Simulation summary

alpha-germanium telluride, (112̄0) slab, film thickness 12.5 Å by SCAN -> ionization energy 4.75 eV
HfZr2Se6 (C2/m), sheet, 2 layers by LDA -> ionization energy 5.65 eV
rhombohedral In₄AlAs₅ (R3m), (112̄0) slab, film thickness 6.5 Å by RPBE -> ionization energy 4.83 eV
tetragonal zirconia, (100) slab, film thickness 5.4 Å by HSE06@PBE -> ionization energy 5.89 eV